Computed values

[r2SCAN with HSE06 band edges] Si2ON2 (disilicon dinitride oxide) [Cmc21], point defect B_N (remark: such peaks were too low in GaN): emission peak energy for radiative electron capture in charge state 0 = 2.62 eV
[r2SCAN+rVV10] SiMe3Cl adsorbed on TiN(111), with a full layer of O in the places of the next N, coverage 1.08 per nm², intact (remark: not checked against measurements; an idealized termination): ΔE_ads (negative means binding) = -0.40 eV
[RPA+rSE@PBEsol//r2SCAN+rVV10] AlMe2Cl adsorbed on bare α-Al2O3(0001), coverage 0.73 per nm², intact (remark: not checked against measurements; counts from the monomer, though the vapour can be largely dimers): ΔE_ads (negative means binding) = -4.14 eV
[DD-RSH-CAM] GeSi3 [P-4m2], point defect Zn_Ge, an ordered alloy (remark: may be too deep; this method missed its lab check): trap level E_t − E_v (0/-1) = 0.29 eV, trap depth E_c − E_t (0/-1) = 0.61 eV